Calculated properties

K6H4ClF [C2/m] by vdW-DF3-opt1 -> heat of formation -1.03 eV/atom
In4PAsSb2 [P3m1] by HSE06 (remark: doubtful: it includes the strain energy of another functional's geometry) -> heat of formation -0.23 eV/atom